Calculated properties

vdW-DF-cx run on Pd2SSe (space group P4_2) (remark: doubtful: it includes the strain energy of another functional's geometry) finished: mixing enthalpy with respect to P42/m PdSe and P42/m PdS = 31.58 meV/atom